Calculated properties

monoclinic Cr<sub>3</sub>Fe<sub>2</sub>Ag<sub>4</sub>Li<sub>3</sub>O<sub>16</sub> (Cm) by r2SCAN+U -> E<sub>form</sub> -1.43 eV/atom
rhombohedral MoMgO<sub>4</sub> (R-3c) by r2SCAN -> E<sub>form</sub> -2.48 eV/atom; vs measured: MoMgO4 (C2/m): formation enthalpy = -329.9 kcal/mol (298 K)
orthorhombic VSi<sub>2</sub> (F222) by r2SCAN -> E<sub>form</sub> -0.46 eV/atom; vs measured: VSi2 (hexagonal, P6222): formation enthalpy = -125.6 kJ/mol
monoclinic Pb<sub>13</sub>Ga<sub>2</sub>Y<sub>5</sub> (Pm) by r2SCAN -> E<sub>form</sub> -0.37 eV/atom
hexagonal SnAlSr (P6<sub>3</sub>mc) by LDA -> E<sub>form</sub> -0.47 eV/atom
CuFe6Ga2Ge2Te6 (P-3m1) by r2SCAN -> E<sub>form</sub> -0.14 eV/atom
Ga19P7Se13 (Cm) by r2SCAN+rVV10 -> E<sub>form</sub> -0.60 eV/atom
trigonal WTi<sub>2</sub> (P-3m1) by r2SCAN -> E<sub>form</sub> 0.01 eV/atom
Ta2Tc5Ge2 (I4/mmm) by r2SCAN -> E<sub>form</sub> -0.31 eV/atom
hexagonal CoZrSb (P6<sub>3</sub>mc) by r2SCAN -> E<sub>form</sub> -0.60 eV/atom
Sr18NiTi8O36 (Fmmm) by r2SCAN -> E<sub>form</sub> -3.22 eV/atom
tetragonal Ni<sub>2</sub>CaSi<sub>2</sub> (I4/mmm) by r2SCAN+rVV10 -> E<sub>form</sub> -0.66 eV/atom
orthorhombic ReErO<sub>5</sub> (C222<sub>1</sub>) by PBE0 -> E<sub>form</sub> -2.36 eV/atom
tetragonal Au<sub>7</sub>Cu<sub>4</sub>Ge (P4/mmm) by r2SCAN -> E<sub>form</sub> 0.01 eV/atom
tetragonal BeLiPS<sub>4</sub> (I-4) by r2SCAN -> E<sub>form</sub> -0.84 eV/atom
tetragonal Ga<sub>2</sub>GeTe (I-42d) by r2SCAN+rVV10 -> E<sub>form</sub> -0.23 eV/atom
monoclinic SnAl<sub>2</sub>Ga<sub>2</sub>O<sub>8</sub> (C2/m) by r2SCAN -> E<sub>form</sub> -2.49 eV/atom
monoclinic TaSbO<sub>4</sub> (C2/c) by r2SCANh -> E<sub>form</sub> -2.29 eV/atom
rhombohedral TiCu<sub>4</sub>TeSe<sub>3</sub> (R3m) by r2SCANh -> E<sub>form</sub> -0.57 eV/atom
monoclinic In<sub>3</sub>Tl<sub>2</sub>Rh<sub>5</sub>Nb<sub>5</sub>Li<sub>5</sub> (C2) by r2SCAN+rVV10 -> E<sub>form</sub> -0.35 eV/atom
TaW2 (Fmmm) by r2SCAN -> E<sub>form</sub> -0.07 eV/atom
GeSi4Se4S2 (I-4m2) by r2SCAN -> E<sub>form</sub> -0.45 eV/atom
GaAl3As4 (I-42m) by r2SCAN -> E<sub>form</sub> -0.58 eV/atom
trigonal Bi<sub>6</sub>CaS<sub>4</sub> (P-3m1) by r2SCAN -> E<sub>form</sub> -0.59 eV/atom